GGA-PBEsol predicts that Y₃In₂AlGa₂N₈ in No. 8 (remark: doubtful: the cell and its end members may not have kept one structure) has an excess enthalpy over a mechanical mixture of Cm Y₃In₂Al₃N₈ and Cm Y₃In₂Ga₃N₈ of -2.163 meV per atom.